Formula & Symmetry & System & Functional & Remark & Total magnetic moment per atom [μB/atom] \\
\hline
MnFe3Co & - & (010) film, about 8 Å thick (on the ordered crystal's own axes), with Pt for the outermost Mn & HSE06 hybrid DFT & - & 2.54 \\
Pt$_{10}$NiPd & Cm, No. 8 & - & PBEsol+SOC & doubtful & 0.14 \\
Nb$_{4}$W$_{3}$Mo$_{4}$ & - & thin film exposing the (110) face, about 9 Å thick (on the ordered crystal's own axes), with Co for the outermost W & HSE06 hybrid DFT & - & 0.14 \\
MnPd2Sn & Fm-3m & (110) surface, 4.5 Å film & r2SCAN+rVV10 & - & 1.19 \\
CrAl & Pnma, No. 62 & - & DFT (PBEsol) & doubtful & 0.00 \\
Fe$_{6}$GeGa & P$\bar{6}$m2, No. 187 & - & HSEsol & - & 2.00 \\
SrCrF$_{6}$ & R$\bar{3}$m, No. 166 & - & PBEsol+SOC & - & 0.25 \\
Ce$_{2}$CuO$_{4}$ & I4/mmm, No. 139 & - & DFT (PBEsol) & - & 0.19 \\